Within RPBE, a 6-atom rhodium nucleus on clean TiN(111) (Ti-terminated) (no chemical reaction with the support) (remark: the same calculation in r2SCAN+rVV10 missed its lab check; a larger cell may hold a lower, longer shape; the slab's magnetism may be an artefact) is found to have an energy of the heaped or upright form less the flat-lying form of 3.30 eV.

cluster of 6 Au atoms on freestanding single-layer MoS$_2$ with one S vacancy per 16 top-layer S sites (no chemical reaction with the support) was studied in r2SCAN+rVV10 (remark: this method missed its lab check; only one of the forms has an atom in the vacancy; the flat form isn't level), where its energy of the heaped or upright form less the flat-lying form equals -1.32 eV.

Co_2/h-BN monolayer (no chemical reaction with the support) was studied in HSE06+D3(BJ)//r2SCAN+rVV10 (remark: the same calculation in r2SCAN+rVV10 missed its lab check), where its energy of the heaped or upright form less the flat-lying form equals -0.37 eV.

Within rev-vdW-DF2, Mo_2/SiO$_2$(101) (α-cristobalite, 4.9 Si-H nm⁻²) (no chemical reaction with the support) (remark: the same calculation in r2SCAN+rVV10 missed its lab check; rests on an intact structure that is metastable against reacting with the surface) is found to have an energy of the heaped or upright form less the flat-lying form of 0.08 eV.

Within r2SCAN+rVV10, 6-atom Au nucleus on a Ru(0001) substrate (no chemical reaction with the support) (remark: this method missed its lab check; a larger cell may hold a lower, longer shape; the program warned about an electronic state) is found to have an energy of the heaped or upright form less the flat-lying form of 0.48 eV.

Cu6 cluster adsorbed on monolayer MoTe$_2$ (no chemical reaction with the support) was studied in PBEsol (remark: the same calculation in r2SCAN+rVV10 missed its lab check), where its energy of the heaped or upright form less the flat-lying form equals -0.20 eV.

Within PBEsol, a 6-atom Fe cluster on monolayer WSe2 (unreacted with the surface) (remark: the same calculation in r2SCAN+rVV10 missed its lab check; a much lower form may have been missed) is found to have an energy of the heaped or upright form less the flat-lying form of -2.20 eV.

Within r2SCAN+rVV10, a 2-atom W cluster on hydroxylated α-Al$_2$O$_3$(0001), with 15.3 bridging OH per nm² (no chemical reaction with the support) (remark: this method missed its lab check; may include a change of the surface itself; rests on an intact structure that is metastable against reacting with the surface; the flat form isn't level) is found to have an energy of the heaped or upright form less the flat-lying form of -0.16 eV.